## Rb<sub>2</sub>TeCl<sub>6</sub>(101) [I4/m, No. 87], 5.9 Å film
LDA results
remark: doubtful: it includes the strain energy of another functional's geometry
E<sub>surf</sub>: 0.17 J/m^2

## La<sub>2</sub>Ta<sub>2</sub>O<sub>5</sub>Se<sub>2</sub>(101) [I4/mmm, No. 139], 4.0 Å film
r2SCAN results
E<sub>surf</sub>: 0.82 J/m^2

## Ta3Nb4Co6 [R-3m], (10-11) surface, 12.6 Å film
r2SCAN results
remark: doubtful: the cells may be in different spin or electronic states, so their differences needn't come from the stated change
E<sub>surf</sub>: 3.06 J/m^2

## wurtzite-derived Mg2SbN3 [Cmc21], (100) surface, 5.1 Å film
r2SCAN+SOC results
remark: doubtful: it includes the strain energy of another functional's geometry
E<sub>surf</sub>: 1.44 J/m^2

## Ti<sub>3</sub>NbC<sub>2</sub>N<sub>2</sub>(11-20) [R3m, No. 160], 6.1 Å film
r2SCAN+rVV10 results
remark: doubtful: it includes the strain energy of another functional's geometry
E<sub>surf</sub>: 3.47 J/m^2

## YSc<sub>2</sub>Te<sub>4</sub>(001) [C2/m, No. 12], 19.2 Å film
OFR2 results
remark: doubtful: it includes the strain energy of another functional's geometry
E<sub>surf</sub>: 0.93 J/m^2

## In<sub>4</sub>GaPSb<sub>4</sub>(010) [Cm, No. 8], 6.7 Å film
r2SCAN results
E<sub>surf</sub>: 0.51 J/m^2

## TaNb<sub>2</sub>Si<sub>2</sub>(100) [P4/mbm, No. 127], 10.0 Å film
PET-OMat-S (machine-learned potential) results
E<sub>surf</sub>: 2.45 J/m^2

## TiRu<sub>2</sub>Ni<sub>3</sub>Al<sub>4</sub>(110) [P4mm, No. 99], 8.4 Å film
PBEsol results
E<sub>surf</sub>: 2.08 J/m^2

## Zr2Ni2In [Cmmm], (100) surface, 7.8 Å film
HSE06 results
remark: doubtful: it includes the strain energy of another functional's geometry
E<sub>surf</sub>: 1.90 J/m^2

## Zr<sub>4</sub>PtCu(100) [I422, No. 97], 10.0 Å film
HSE06 results
remark: doubtful: it includes the strain energy of another functional's geometry
E<sub>surf</sub>: 1.89 J/m^2

## In<sub>3</sub>SbTe<sub>2</sub>(100) [Immm, No. 71], 4.3 Å film
HSE06 results
remark: doubtful: it includes the strain energy of another functional's geometry
E<sub>surf</sub>: 0.28 J/m^2

## Na<sub>4</sub>SnSe<sub>4</sub>(001) [P-42<sub>1</sub>c, No. 114], 10.9 Å film
PBEsol+D3(BJ) results
remark: doubtful: it includes the strain energy of another functional's geometry
E<sub>surf</sub>: 0.55 J/m^2

## Ca<sub>6</sub>SeTe<sub>5</sub>(010) [C2/m, No. 12], 19.8 Å film
HSE06 results
E<sub>surf</sub>: 0.62 J/m^2

## RhAuIn<sub>4</sub>(101) [P4/mmm, No. 123], 7.4 Å film
HSE06 results
remark: doubtful: it includes the strain energy of another functional's geometry
E<sub>surf</sub>: 0.78 J/m^2

## TaNbVW(110) [F-43m, No. 216], 4.5 Å film
HSE06 results
remark: doubtful: it includes the strain energy of another functional's geometry
E<sub>surf</sub>: 2.85 J/m^2

## ScRhAs(10-10) [P-62m, No. 189], 17.0 Å film
r2SCAN+SOC results
remark: doubtful: it includes the strain energy of another functional's geometry
E<sub>surf</sub>: 1.65 J/m^2

## CrAl<sub>4</sub>(001) [I4/m, No. 87], 10.3 Å film
r2SCAN results
remark: doubtful
E<sub>surf</sub>: 1.38 J/m^2

## Ti<sub>5</sub>In<sub>4</sub>(110) [I4/mmm, No. 139], 7.1 Å film
HSE06 results
remark: doubtful: it includes the strain energy of another functional's geometry
E<sub>surf</sub>: 1.84 J/m^2

## TaNbO<sub>5</sub>(010) [P2<sub>1</sub>/m, No. 11], 7.7 Å film
SevenNet-l3i5 (machine-learned potential) results
E<sub>surf</sub>: 0.63 J/m^2

## Y<sub>2</sub>ZrAs<sub>3</sub>(001) [I4/mmm, No. 139], 16.8 Å film
PBEsol results
E<sub>surf</sub>: 0.79 J/m^2

## BaCuSn [C2/m], (110) surface, 8.3 Å film
LDA results
E<sub>surf</sub>: 1.08 J/m^2

## Y3Sb2S [P-3m1], (10-10) surface, 7.2 Å film
HSE03 results
remark: doubtful: it includes the strain energy of another functional's geometry
E<sub>surf</sub>: 1.31 J/m^2

## Ba<sub>2</sub>TaN<sub>3</sub>(001) [C2/c, No. 15], 13.2 Å film
r2SCAN results
E<sub>surf</sub>: 0.74 J/m^2